First-principles data

compound	space group	theory	volume [Å³/atom]
Cu$_{3}$Nb$_{7}$O$_{19}$	R-3c	r2SCAN+U	11.8
Ba3Sr2Sc4NbO13	P2/m	r²SCAN	14.8